Computed values

palladium adatom on platinum (100) / r2SCAN+rVV10 / shortest distance to an Pt atom at the transition state of the lowest-barrier hop 2.49 Å / adatom height at the transition state of the easiest hop, relative to the clean surface's outermost atom 1.94 Å / Bader charge at the saddle point of the lowest-barrier hop 0.15 e / Hirshfeld spin moment (absolute value) of the diffusing adatom at the top of the lowest hopping barrier 0.00 μB